Simulation summary

Crystal	Symmetry	Method	Density [g/cm³]	Mean distance to the nearest neighbour [Å]	Lattice constant a [Å]	Lattice constant c [Å]	Mean distance from the Pb site to its 4 nearest neighbours [Å]
ordered PbHf<sub>0.5</sub>Ti<sub>0.5</sub>O<sub>3</sub>	I4mm	r²SCAN	9.146	2.051	5.672	8.317	2.546